First-principles data

aqueous cleavage of the Si-O bond of Si(CH2SiH3)(OH)2-OSiH3 (a cluster model of a low-k film or a silane's monolayer) by acid hydrolysis with H3O⁺, extra explicit waters: 3, etchant: 1 M, mechanism: direct (no adduct), path: alternative to the lowest found by r2SCAN-D4/SMD//B3LYP-D4 (remark: this method missed its lab check; probably too high, as the hydronium must stay beside the bond) → Gibbs free energy barrier at 25 °C (largest rise from the reactants or any preceding minimum) 95.4 kJ/mol